DFT results

DFT-r2SCAN gives Zr2CoCuSn2 in #122 a ρ of 7.76 g/cm^3, an energy above the convex hull of competing phases of -81 meV atom⁻¹ and a cohesive energy Ec of 4.95 eV/atom.
DFT-r2SCAN predicts that YCu4P3 in #129 has a ρ of 6.20 g/cm^3, an energy above the convex hull of competing phases of 61 meV atom⁻¹, a cohesive energy Ec of 4.24 eV/atom and a total DOS at the Fermi energy of 0.14 per eV per atom.
DFT-r2SCAN gives BaSrHfNbO6 in F-43m a ρ of 7.09 g/cm^3, an energy above the convex hull of competing phases of 54 meV atom⁻¹, a cohesive energy Ec of 6.70 eV/atom and a total DOS at the Fermi energy of 0.24 per eV per atom.
DFT-r2SCAN predicts that strontium oxyorthosilicate in #140 has a ρ of 4.83 g/cm^3 and a cohesive energy Ec of 5.91 eV/atom.